DFT results

* GaO₄Sb (space group P2₁/c), temperature: 300: Boltzmann equation in r²SCAN Tr(κL)/3 at 300 K from DFT (r2SCAN) and the Boltzmann transport equation 19.95 W/mK, lattice thermal conductivity along the least conductive direction at 300 K (BTE, r2SCAN) 16.66 W/mK, κph anisotropy ratio (max/min, 300 K, r2SCAN-BTE) 1.56, mean fractional phonon linewidth at T = 300 K from r²SCAN Boltzmann transport calculations 1.10 %, wave-like tunneling fraction of the lattice thermal conductivity at 300 K from the Boltzmann transport equation with r2SCAN 1.77 %
* O₂SnSr (space group C2/c): TASK theoretical TASK band gap indirectness (E_dir − Eg) 0.06 eV
* hexagonal antiperovskite Ba₃BiN, (101̄0) face: r2SCAN E_surf 0.44 J/m2
* As₄B₂GeO₁₁ (space group C2): HSE06 theoretical VBM–CBM gap 5.32 eV